Relaxed structures from a DFT study of P on Sb's site at the Sb core of the 90° Shockley partial in GaSb (F-43m)

They can include metastable forms and reference structures, such as a clean host or a free molecule. Learned potentials proposed many of the starting structures, and made any amorphous part.

The defect in the dipole's cell (Ga288PSb287, charge +2), relaxed in r2SCAN:
576
Lattice="21.2393 -21.3152 0.0118 23.7565 21.3152 -0.032 0 0 17.3492" pbc="T T T"
Sb 22.112 -18.208 0.027
Ga 24.588 -17.313 0.021
Sb 24.474 -14.656 0.014
Sb 16.961 -14.647 0.023
Ga 19.467 -13.756 0.022
Ga 26.941 -13.726 0.003
Sb 11.88 -11.11 0.026
Sb 19.434 -11.09 0.014
Sb 26.905 -11.087 0
Ga 21.941 -10.207 0.007
Sb 21.977 -7.545 0.006
Ga 24.484 -6.655 -0.002
Ga 31.891 -6.744 0.008
Ga 9.31 -6.629 0.021
Ga 16.975 -6.647 0.001
Sb 31.958 -4.123 -0.003
Sb 9.216 -3.957 0.025
Sb 17.101 -3.98 -0.005
Sb 24.608 -3.994 -0.004
Sb 39.168 -4.031 0.048
Ga 4.152 -3.106 0.028
Ga 19.651 -3.104 -0.004
P 33.967 -0.717 0.029
Sb 20.01 -0.454 -0.003
Sb 41.282 -0.462 0.033
Ga 1.229 0.449 0.046
Sb 38.34 3.047 0.023
Sb 22.86 3.108 -0.01
Sb 15.524 3.233 -0.003
Ga 33.093 3.87 0.04
Ga 25.392 4.006 -0.013
Ga 40.827 4.003 0.01
Ga 18 4.069 -0.008
Sb 33.105 6.572 0.012
Sb 18.073 6.704 0.001
Sb 25.509 6.666 -0.007
Ga 28.037 7.537 -0.004
Ga 35.629 7.503 0.006
Ga 20.56 7.581 -0.009
Sb 20.578 10.228 0.002
Sb 28.071 10.206 -0.002
Ga 15.607 11.078 0.016
Ga 23.07 11.118 -0.007
Ga 30.593 11.082 0.011
Sb 23.025 13.774 -0.003
Sb 30.561 13.759 0
Ga 18.035 14.639 0.012
Ga 25.522 14.657 -0.006
Sb 25.408 17.317 -0.006
Ga 20.384 18.201 0.01
Ga 34.363 -3.029 0.098
Sb 3.771 -0.448 0.105
Ga 8.592 0.429 0.083
Ga 38.733 0.38 0.14
Sb 15.57 13.718 0.056
Ga 14.949 0.67 0.326
Ga 12.66 0.656 1.332
Sb 13.225 -3.863 2.012
Sb 11.88 3.153 2.028
Sb 30.633 -11.098 2.147
Ga 13.169 -6.559 2.102
Ga 30.791 -3.169 2.142
Ga 15.85 -3.047 2.142
Sb 31.164 -0.531 2.103
Ga 26.278 0.451 2.092
Sb 26.645 3.1 2.145
Ga 29.226 3.948 2.145
Ga 7.029 4.056 2.126
Ga 14.293 4.144 2.129
Ga 9.417 7.587 2.101
Sb 18.378 -18.197 2.2
Ga 20.865 -17.298 2.196
Sb 20.74 -14.642 2.186
Sb 28.184 -14.62 2.155
Ga 15.651 -13.8 2.192
Ga 23.232 -13.758 2.178
Sb 15.648 -11.108 2.178
Sb 23.19 -11.101 2.174
Ga 33.135 -10.275 2.157
Ga 10.624 -10.177 2.197
Ga 18.167 -10.209 2.184
Ga 25.679 -10.206 2.171
Sb 33.122 -7.651 2.158
Sb 25.705 -7.555 2.169
Sb 10.633 -7.474 2.185
Sb 18.207 -7.532 2.187
Ga 20.733 -6.655 2.175
Ga 28.199 -6.681 2.156
Ga 35.561 -6.672 2.214
Sb 5.456 -3.972 2.204
Sb 20.863 -3.989 2.181
Sb 28.298 -4.03 2.152
Ga 23.391 -3.091 2.162
Ga 7.966 -3.029 2.235
Ga 37.985 -3.035 2.21
Sb 37.317 -0.477 2.21
Sb 16.408 -0.425 2.241
Sb 23.725 -0.441 2.152
Ga 33.793 0.26 2.174
Ga 18.899 0.453 2.195
Ga 42.516 0.463 2.168
Sb 34.35 2.91 2.205
Sb 4.591 3.102 2.179
Sb 19.151 3.112 2.166
Ga 36.958 3.841 2.183
Ga 21.65 4.01 2.159
Sb 29.304 6.627 2.157
Sb 36.89 6.555 2.169
Sb 21.769 6.667 2.163
Sb 14.356 6.758 2.166
Ga 31.855 7.475 2.194
Ga 16.85 7.58 2.167
Ga 24.273 7.565 2.16
Sb 16.854 10.217 2.18
Sb 24.31 10.226 2.165
Sb 31.874 10.179 2.177
Ga 19.335 11.11 2.168
Ga 26.82 11.112 2.164
Sb 19.288 13.757 2.173
Sb 26.791 13.779 2.166
Ga 21.769 14.65 2.167
Ga 29.303 14.674 2.171
Sb 21.65 17.301 2.166
Ga 24.125 18.197 2.161
Sb 23.783 20.856 2.17
Sb 35.545 -4.026 2.253
Ga 5.075 0.457 2.257
Sb 7.665 -0.364 2.417
Sb 12.667 -0.376 3.869
Ga 12.063 -2.981 4.23
Ga 29.914 0.401 4.209
Ga 38.798 0.407 4.182
Ga 10.674 4.096 4.224
Sb 24.473 -14.655 4.349
Ga 26.952 -13.767 4.338
Sb 19.442 -11.094 4.347
Sb 26.904 -11.12 4.337
Ga 29.387 -10.252 4.318
Ga 14.388 -10.171 4.336
Ga 21.947 -10.212 4.342
Sb 21.984 -7.551 4.339
Sb 29.387 -7.62 4.325
Sb 14.407 -7.471 4.308
Ga 31.886 -6.836 4.322
Ga 24.485 -6.654 4.333
Sb 31.898 -4.226 4.3
Sb 24.61 -3.998 4.328
Sb 39.202 -4.03 4.345
Ga 19.616 -3.082 4.344
Ga 27.118 -3.112 4.315
Sb 27.408 -0.461 4.292
Sb 41.335 -0.453 4.333
Sb 30.455 3.025 4.331
Sb 15.444 3.106 4.278
Sb 22.872 3.11 4.327
Sb 38.345 3.06 4.343
Sb 8.2 3.224 4.328
Ga 17.929 3.997 4.326
Ga 25.404 4.005 4.312
Ga 40.835 4.007 4.329
Sb 10.658 6.73 4.259
Sb 18.041 6.654 4.335
Sb 25.522 6.671 4.323
Ga 20.533 7.549 4.328
Ga 35.629 7.486 4.337
Ga 13.133 7.601 4.331
Ga 28.051 7.553 4.318
Sb 13.126 10.227 4.337
Sb 20.565 10.202 4.332
Sb 28.093 10.229 4.327
Ga 15.613 11.094 4.339
Ga 23.057 11.102 4.333
Ga 30.62 11.128 4.334
Sb 15.581 13.731 4.348
Sb 23.015 13.759 4.336
Sb 30.622 13.822 4.332
Ga 18.05 14.641 4.34
Ga 25.51 14.644 4.333
Sb 25.387 17.303 4.333
Ga 20.415 18.206 4.337
Sb 22.119 -18.202 4.365
Ga 24.597 -17.306 4.36
Sb 16.971 -14.647 4.355
Ga 19.476 -13.757 4.353
Sb 11.879 -11.122 4.359
Ga 16.951 -6.611 4.352
Ga 9.388 -6.512 4.362
Sb 17.044 -3.934 4.362
Sb 9.406 -3.796 4.366
Ga 4.122 -3.119 4.362
Sb 3.754 -0.458 4.364
Sb 19.984 -0.431 4.42
Ga 15.15 0.431 4.389
Ga 1.242 0.459 4.35
Ga 22.532 0.459 4.352
Ga 33.101 3.791 4.394
Sb 33.111 6.52 4.371
Ga 34.312 -3.265 4.473
Ga 8.776 0.653 4.683
Sb 33.908 -0.665 4.867
Ga 11.062 0.64 5.693
Sb 31.261 -0.654 6.217
Ga 30.781 -3.242 6.447
Sb 37.763 -0.474 6.443
Sb 11.827 3.129 6.377
Ga 9.425 7.573 6.442
Sb 18.363 -18.2 6.538
Ga 20.855 -17.304 6.536
Sb 20.736 -14.645 6.527
Sb 28.182 -14.613 6.525
Ga 15.697 -13.752 6.52
Ga 23.229 -13.763 6.521
Sb 15.669 -11.076 6.502
Sb 23.188 -11.104 6.514
Sb 30.635 -11.103 6.487
Ga 10.625 -10.184 6.524
Ga 18.186 -10.198 6.513
Ga 25.677 -10.212 6.501
Ga 33.123 -10.245 6.513
Sb 25.703 -7.561 6.503
Sb 33.121 -7.619 6.519
Sb 10.632 -7.482 6.527
Sb 18.224 -7.531 6.506
Ga 20.746 -6.654 6.504
Ga 28.199 -6.698 6.493
Ga 13.164 -6.562 6.495
Sb 28.284 -4.053 6.489
Sb 5.428 -4.005 6.522
Sb 20.876 -3.993 6.5
Sb 13.212 -3.863 6.481
Ga 7.927 -3.054 6.516
Ga 23.404 -3.096 6.495
Ga 37.981 -3.14 6.512
Sb 23.754 -0.447 6.506
Ga 26.268 0.47 6.473
Ga 42.548 0.466 6.491
Sb 4.587 3.116 6.521
Sb 19.127 3.102 6.503
Sb 26.632 3.115 6.489
Ga 14.308 4.008 6.46
Ga 21.641 3.998 6.489
Ga 29.195 3.985 6.469
Ga 37.052 3.966 6.521
Ga 7.038 4.065 6.524
Sb 36.949 6.64 6.507
Sb 14.337 6.66 6.482
Sb 21.762 6.66 6.498
Sb 29.292 6.653 6.492
Ga 31.84 7.5 6.508
Ga 16.819 7.554 6.494
Ga 24.271 7.551 6.491
Sb 16.84 10.2 6.507
Sb 24.306 10.213 6.5
Sb 31.868 10.194 6.503
Ga 19.329 11.084 6.498
Ga 26.817 11.093 6.497
Sb 19.294 13.73 6.495
Sb 26.78 13.759 6.5
Ga 21.769 14.649 6.505
Ga 29.29 14.645 6.496
Sb 21.661 17.304 6.506
Ga 24.136 18.206 6.508
Sb 23.837 20.872 6.512
Ga 35.608 -6.774 6.555
Sb 35.578 -4.149 6.596
Ga 15.805 -3.011 6.551
Sb 7.331 -0.435 6.619
Ga 4.85 0.453 6.571
Ga 18.673 0.458 6.577
Sb 34.536 3.019 6.601
Sb 16.073 -0.347 6.734
Ga 35.294 0.44 6.837
Sb 11.055 -0.415 8.208
Ga 30.16 0.428 8.493
Sb 14.439 -7.515 8.644
Ga 11.719 -3.014 8.558
Sb 27.562 -0.457 8.575
Ga 38.901 0.421 8.62
Sb 30.486 3.075 8.617
Ga 10.687 4.079 8.557
Sb 10.647 6.709 8.612
Ga 13.132 7.556 8.644
Sb 22.116 -18.204 8.708
Ga 24.592 -17.308 8.7
Sb 16.967 -14.641 8.697
Sb 24.481 -14.649 8.69
Ga 19.473 -13.751 8.696
Ga 26.947 -13.717 8.679
Sb 11.88 -11.106 8.699
Sb 19.438 -11.086 8.689
Sb 26.917 -11.075 8.675
Ga 14.4 -10.199 8.675
Ga 21.945 -10.204 8.682
Ga 29.41 -10.21 8.653
Sb 29.432 -7.565 8.665
Sb 21.982 -7.541 8.68
Ga 24.489 -6.652 8.671
Ga 31.924 -6.7 8.678
Ga 9.308 -6.63 8.695
Ga 16.975 -6.645 8.676
Sb 31.973 -4.052 8.67
Sb 39.208 -4.087 8.663
Sb 9.214 -3.958 8.701
Sb 17.101 -3.979 8.67
Sb 24.618 -3.99 8.668
Ga 4.152 -3.109 8.708
Ga 19.651 -3.101 8.671
Ga 27.133 -3.096 8.651
Sb 20.013 -0.451 8.672
Sb 41.395 -0.461 8.673
Ga 22.531 0.463 8.652
Sb 8.264 3.108 8.665
Sb 22.862 3.111 8.665
Sb 38.347 3.054 8.696
Sb 15.523 3.233 8.671
Ga 33.092 3.89 8.706
Ga 25.395 4.007 8.657
Ga 40.84 4.011 8.685
Ga 17.997 4.077 8.664
Sb 33.105 6.586 8.68
Sb 18.068 6.712 8.671
Sb 25.51 6.667 8.667
Ga 28.04 7.535 8.668
Ga 35.633 7.508 8.671
Ga 20.558 7.583 8.665
Sb 13.129 10.185 8.655
Sb 20.576 10.229 8.674
Sb 28.071 10.204 8.672
Ga 15.615 11.056 8.685
Ga 23.069 11.116 8.669
Ga 30.595 11.074 8.679
Sb 15.589 13.689 8.72
Sb 23.024 13.77 8.675
Sb 30.561 13.753 8.672
Ga 18.061 14.59 8.664
Ga 25.522 14.655 8.673
Sb 25.409 17.314 8.676
Ga 20.408 18.188 8.676
Ga 34.475 -3.264 8.816
Sb 3.781 -0.449 8.796
Ga 8.588 0.428 8.761
Ga 1.246 0.453 8.75
Ga 14.948 0.67 9.001
Sb 35.004 -0.686 9.29
Ga 12.658 0.655 10.005
Sb 13.225 -3.862 10.686
Sb 37.593 -0.655 10.652
Sb 11.88 3.151 10.702
Sb 28.183 -14.622 10.831
Sb 23.193 -11.099 10.848
Sb 30.628 -11.105 10.822
Ga 33.126 -10.285 10.829
Ga 25.682 -10.202 10.845
Sb 33.115 -7.66 10.833
Sb 25.713 -7.549 10.841
Ga 20.734 -6.655 10.848
Ga 28.208 -6.671 10.828
Ga 13.169 -6.558 10.777
Sb 28.31 -4.016 10.827
Ga 30.81 -3.156 10.845
Ga 23.395 -3.09 10.832
Ga 15.85 -3.045 10.817
Sb 31.091 -0.498 10.767
Sb 23.741 -0.44 10.819
Ga 26.303 0.453 10.76
Sb 19.15 3.117 10.838
Sb 26.648 3.101 10.817
Ga 29.228 3.945 10.825
Ga 21.651 4.014 10.834
Ga 7.029 4.054 10.802
Ga 14.292 4.142 10.803
Sb 29.305 6.625 10.83
Sb 36.882 6.559 10.839
Sb 21.767 6.671 10.839
Sb 14.356 6.756 10.84
Ga 9.414 7.581 10.776
Ga 16.849 7.578 10.844
Ga 24.273 7.564 10.836
Sb 24.309 10.225 10.842
Ga 19.336 11.103 10.846
Ga 26.82 11.109 10.84
Sb 26.789 13.775 10.844
Ga 21.767 14.645 10.846
Ga 29.302 14.668 10.846
Sb 21.647 17.298 10.849
Ga 24.12 18.196 10.843
Sb 18.377 -18.196 10.879
Ga 20.866 -17.297 10.876
Sb 20.74 -14.642 10.862
Ga 15.649 -13.803 10.865
Ga 23.232 -13.756 10.854
Sb 15.646 -11.11 10.853
Ga 10.625 -10.177 10.871
Ga 18.167 -10.21 10.859
Sb 10.633 -7.474 10.859
Sb 18.208 -7.533 10.862
Ga 35.593 -6.817 10.927
Sb 5.455 -3.976 10.883
Sb 20.866 -3.988 10.854
Ga 38.005 -3.266 10.853
Ga 7.964 -3.031 10.912
Sb 16.409 -0.423 10.914
Ga 5.076 0.455 10.946
Ga 18.899 0.457 10.869
Ga 42.497 0.465 10.87
Sb 34.287 3 10.935
Sb 4.591 3.1 10.857
Ga 36.93 3.845 10.851
Ga 31.854 7.479 10.871
Sb 16.854 10.212 10.862
Sb 31.873 10.181 10.851
Sb 19.288 13.748 10.855
Sb 23.768 20.855 10.865
Sb 35.566 -4.195 11.004
Sb 7.665 -0.366 11.098
Ga 33.552 0.425 11.181
Sb 12.668 -0.376 12.542
Ga 12.063 -2.981 12.905
Ga 10.673 4.093 12.899
Sb 10.656 6.725 12.934
Sb 22.118 -18.205 13.043
Ga 24.595 -17.307 13.036
Sb 16.957 -14.659 13.03
Sb 24.47 -14.656 13.024
Ga 19.465 -13.767 13.028
Ga 26.949 -13.769 13.013
Sb 11.88 -11.119 13.034
Sb 19.437 -11.102 13.021
Sb 26.901 -11.122 13.011
Ga 29.383 -10.254 12.993
Ga 14.388 -10.17 13.011
Ga 21.943 -10.216 13.015
Sb 21.982 -7.555 13.012
Sb 29.382 -7.621 13
Sb 14.408 -7.471 12.983
Ga 31.88 -6.84 12.998
Ga 24.483 -6.656 13.004
Ga 16.951 -6.611 13.027
Ga 9.389 -6.514 13.037
Sb 31.889 -4.226 12.996
Sb 24.608 -3.999 12.999
Sb 17.046 -3.933 13.035
Sb 9.408 -3.798 13.041
Ga 4.117 -3.12 13.04
Ga 19.618 -3.081 13.016
Ga 27.115 -3.109 12.991
Sb 3.741 -0.461 13.047
Sb 27.404 -0.458 12.975
Sb 41.194 -0.463 12.974
Ga 29.917 0.399 12.95
Ga 38.598 0.43 12.988
Ga 1.222 0.453 13.045
Ga 22.54 0.457 13.022
Sb 30.446 3.032 13.023
Sb 15.444 3.107 12.953
Sb 22.873 3.109 12.999
Sb 38.301 3.083 13.018
Sb 8.201 3.221 13.003
Ga 17.929 3.998 13.001
Ga 25.407 4.001 12.99
Ga 40.823 3.992 13.004
Sb 18.041 6.654 13.013
Sb 25.523 6.667 12.998
Ga 28.053 7.547 12.996
Ga 35.626 7.49 13.019
Ga 13.13 7.595 13.004
Ga 20.532 7.553 13.006
Sb 13.122 10.218 13.009
Sb 20.561 10.207 13.016
Sb 28.094 10.224 13.002
Ga 15.617 11.058 13.038
Ga 23.054 11.102 13.011
Ga 30.619 11.127 13.01
Sb 23.01 13.76 13.018
Sb 30.623 13.82 13.007
Ga 18.048 14.615 13.032
Ga 25.506 14.644 13.01
Sb 25.382 17.302 13.013
Ga 20.396 18.204 13.014
Sb 39.198 -4.057 13.063
Sb 19.989 -0.431 13.089
Ga 15.151 0.432 13.062
Ga 33.071 3.853 13.139
Sb 33.097 6.56 13.072
Sb 15.589 13.687 13.085
Ga 34.306 -3.276 13.153
Ga 8.781 0.652 13.359
Sb 33.852 -0.681 13.594
Ga 11.066 0.64 14.369
Sb 31.231 -0.679 14.971
Sb 11.829 3.13 15.052
Ga 14.309 4.008 15.135
Ga 9.422 7.569 15.115
Sb 18.347 -18.207 15.212
Ga 20.844 -17.314 15.207
Sb 20.726 -14.654 15.201
Sb 28.18 -14.616 15.199
Ga 15.684 -13.764 15.199
Ga 23.221 -13.77 15.194
Sb 15.663 -11.085 15.177
Sb 23.181 -11.111 15.189
Sb 30.63 -11.109 15.161
Ga 33.119 -10.255 15.185
Ga 10.625 -10.183 15.203
Ga 18.181 -10.204 15.187
Ga 25.67 -10.218 15.175
Sb 25.693 -7.567 15.177
Sb 33.105 -7.632 15.196
Sb 10.633 -7.482 15.202
Sb 18.221 -7.536 15.179
Ga 20.744 -6.658 15.178
Ga 28.187 -6.704 15.167
Ga 13.165 -6.562 15.17
Sb 28.261 -4.059 15.167
Sb 5.43 -4.006 15.195
Sb 20.874 -3.996 15.172
Sb 13.214 -3.862 15.155
Ga 30.759 -3.273 15.159
Ga 37.942 -3.158 15.219
Ga 7.928 -3.055 15.19
Ga 23.401 -3.1 15.169
Ga 15.806 -3.01 15.225
Sb 23.749 -0.451 15.18
Sb 37.63 -0.508 15.249
Ga 42.422 0.445 15.174
Ga 4.855 0.452 15.24
Ga 18.675 0.456 15.248
Ga 26.261 0.465 15.162
Sb 4.589 3.114 15.194
Sb 19.128 3.1 15.176
Sb 26.628 3.11 15.17
Ga 37.007 3.948 15.222
Ga 21.643 3.995 15.163
Ga 29.19 3.98 15.167
Ga 7.039 4.064 15.198
Sb 36.934 6.627 15.187
Sb 14.337 6.66 15.158
Sb 21.763 6.658 15.173
Sb 29.29 6.65 15.175
Ga 16.822 7.544 15.179
Ga 24.272 7.549 15.166
Ga 31.831 7.52 15.208
Sb 16.844 10.188 15.204
Sb 24.307 10.211 15.175
Sb 31.864 10.207 15.187
Ga 19.325 11.093 15.185
Ga 26.818 11.092 15.172
Sb 19.283 13.743 15.201
Sb 26.78 13.758 15.174
Ga 29.29 14.644 15.17
Ga 21.758 14.657 15.183
Sb 21.642 17.315 15.19
Ga 24.12 18.211 15.182
Sb 23.756 20.869 15.179
Ga 35.575 -6.746 15.253
Sb 35.522 -4.114 15.317
Sb 7.334 -0.437 15.292
Sb 34.511 2.959 15.297
Sb 16.074 -0.347 15.407
Ga 35.147 0.334 15.668
Sb 11.059 -0.415 16.882
Ga 11.722 -3.014 17.232
Ga 30.141 0.4 17.224
Ga 10.688 4.081 17.232
Ga 14.398 -10.201 17.349
Ga 29.397 -10.228 17.327
Sb 29.404 -7.59 17.34
Sb 14.439 -7.516 17.319
Ga 27.119 -3.097 17.334
Sb 27.54 -0.458 17.273
Ga 22.526 0.459 17.327
Sb 8.265 3.109 17.338
Sb 30.483 3.055 17.306
Sb 10.647 6.712 17.286
Ga 13.133 7.558 17.319
Sb 13.128 10.188 17.331
